Within transition-state theory on rev-vdW-DF2//r2SCAN+rVV10 (no better than guessing on published processes), the initial uptake of Hf(NO3)4 after the inhibitor acetylacetone (enol) (100 Pa; a layer with a one-molecule gap in each cell wherever it stays) on pristine W(110) compared to a-SiO2 with a surface OH density of 4.1 per nm² (precursor at 10 Pa) (remark: this method missed its lab check on sticking probabilities; first steps on ideal surfaces, not a film's selectivity; one patch of a glass that a learned potential made; the slab has a lower form; this approach missed its lab check on selectivity; uptake on W(110) may be too high) is found to have a log10 of the relative uptake rate on W(110) versus SiO2 at 150 °C of 4.7, a log10 of the relative uptake rate on W(110) versus SiO2 at 250 °C of 5.0 and a log10 of the relative uptake rate on W(110) versus SiO2 at 350 °C of 5.2.